Calculated properties

We ran B3LYP-D4/C-PCM on Si-H oxidation in Si(SiH3)(OH)2-H by ethaneperoxoic acid with HF in water (Si cluster model) (extra explicit H2O: 3, etchant: 1 M and preassociated, oxidation: multistep) (remark: this method missed its lab check) and found that its Gibbs free energy rise ΔG (25 °C, between the two barrier-defining points of ωB97M-V) is 77.7 kJ mol⁻¹.
We ran B3LYP-D4/C-PCM on aqueous-phase Si–Cl bond breaking induced by the OH⁻ ion in Si(SiH3)3–Cl (model cluster for halogen-etched silicon) (2 additional explicit water molecules, 1 M etchant, direct pathway without adduct formation) (remark: this method missed its lab check; rough, as its top isn't a saddle) and found that its Gibbs free energy rise ΔG (25 °C, between the two barrier-defining points of ωB97M-V) is 36.3 kJ mol⁻¹.
We ran B3LYP-D4/C-PCM on aqueous-phase scission of the tin–oxygen bond in SnF3-OSn(OH)3 (a molecular model for SnO2) by HF (with 3 extra explicit water molecules and 1 M etchant, route where the new group first attaches to the metal) (remark: this method missed its lab check; the metal has fewer neighbors than in many solids, so may react far more easily than its film; the metal may hold too few waters; ωB97M-V's barriers on metals are below measured ones; forms with a further bridge, which can be much lower, were left out) and found that its Gibbs free energy rise ΔG (25 °C, between the two barrier-defining points of ωB97M-V) is 71.4 kJ mol⁻¹.
We ran B3LYP-D4/C-PCM on the aqueous peroxyacetic-acid/HF oxidation of the Ge-Si bond in GeH3-SiH3 (a SiGe cluster model) (3 extra explicit H2O, preassociated etchant at 1 mol/L, concerted oxidation) (remark: this method missed its lab check; ωB97M-V's barriers for Ge and SiGe are far above those from measured etch rates) and found that its Gibbs free energy rise ΔG (25 °C, between the two barrier-defining points of ωB97M-V) is 107.5 kJ mol⁻¹.
When the aqueous oxidation of the Si-Sn bond of SiH2(OH)-SnH3 (a cluster model of SiGeSn) by H2O2 (3 further explicit waters, etchant at 1 mol/L, multistep oxidation) is calculated with B3LYP-D4/C-PCM (remark: this method missed its lab check), the Gibbs free energy rise ΔG (25 °C, between the two barrier-defining points of ωB97M-V) is 79.1 kJ mol⁻¹.
When the aqueous-phase Si–O bond cleavage of Si(NH2)2(OH)–OSiH3 (silicon oxynitride cluster) by OH⁻ in the presence of N(CH3)4⁺ (1 M pre-complexed etchant, +3 explicit H2O, associative route) is calculated with B3LYP-D4/C-PCM (remark: this method missed its lab check), the Gibbs free energy rise ΔG (25 °C, between the two barrier-defining points of ωB97M-V) is 61.3 kJ mol⁻¹.
We ran B3LYP-D4/C-PCM on oxidation of the Ge-H bond of Ge(SiH3)3-H (SiGe cluster model) by H2O2(aq) with HF(aq) (3 extra explicit H2O, preassociated etchant at 1 mol/L, concerted oxidation) (remark: this method missed its lab check; B3LYP-D4 and ωB97M-V disagree, so the saddle may be misplaced; ωB97M-V's barriers for Ge and SiGe are far above those from measured etch rates) and found that its Gibbs free energy rise ΔG (25 °C, between the two barrier-defining points of ωB97M-V) is 105.8 kJ mol⁻¹.
When the aqueous oxidation of the Ge-Ge bond of GeH(GeH3)2-GeH3 (a cluster model of germanium) by H2O2 with HF (3 further explicit waters, etchant at 1 mol/L, its parts already together, one-step oxidation) is calculated with B3LYP-D4/C-PCM (remark: this method missed its lab check; B3LYP-D4 and ωB97M-V disagree, so the saddle may be misplaced; ωB97M-V's barriers for Ge and SiGe are far above those from measured etch rates), the Gibbs free energy rise ΔG (25 °C, between the two barrier-defining points of ωB97M-V) is 126.4 kJ mol⁻¹.
We ran B3LYP-D4/C-PCM on Y–O bond cleavage in YF2(H2O)-OY(OH)2(H2O) (a cluster model of Y2O3) by F⁻ in aqueous solution (with 3 extra explicit water molecules and 1 M etchant, route where the new group first attaches to the metal) (remark: this method missed its lab check; the metal has fewer neighbors than in many solids, so may react far more easily than its film; the metal may hold too few waters; ωB97M-V's barriers on metals are below measured ones; forms with a further bridge, which can be much lower, were left out) and found that its Gibbs free energy rise ΔG (25 °C, between the two barrier-defining points of ωB97M-V) is 36.6 kJ mol⁻¹.
We ran B3LYP-D4/C-PCM on aqueous-phase scission of the cadmium–tellurium bond in Cd(OH)(H2O)2-TeH (a molecular model for CdTe) by HCl (3 extra explicit H2O, [preassociated etchant] = 1 M, via initial coordination of the entering group to the metal) (remark: this method missed its lab check; the metal has fewer neighbors than in many solids, so may react far more easily than its film; the metal may hold too few waters; ωB97M-V's barriers on metals are below measured ones) and found that its Gibbs free energy rise ΔG (25 °C, between the two barrier-defining points of ωB97M-V) is 69.8 kJ mol⁻¹.
When silicon–silicon bond cleavage of Si(OH)3–Si(OH)3 by water in aqueous solution, modelling silicon (pure water, 3 explicit water molecules added, via the associative pathway) is calculated with B3LYP-D4/C-PCM (remark: this method missed its lab check), the Gibbs free energy rise ΔG (25 °C, between the two barrier-defining points of ωB97M-V) is 117.3 kJ mol⁻¹.
When aqueous-phase scission of the scandium–nitrogen bond in ScF2(H2O)-NHSc(OH)2(H2O) (a molecular model for ScN) by H3PO4 (with 3 extra explicit water molecules and 1 M etchant, route where the new group first attaches to the metal) is calculated with B3LYP-D4/C-PCM (remark: this method missed its lab check; the metal has fewer neighbors than in many solids, so may react far more easily than its film; the metal may hold too few waters; ωB97M-V's barriers on metals are below measured ones; forms with a further bridge, which can be much lower, were left out), the Gibbs free energy rise ΔG (25 °C, between the two barrier-defining points of ωB97M-V) is 57.1 kJ mol⁻¹.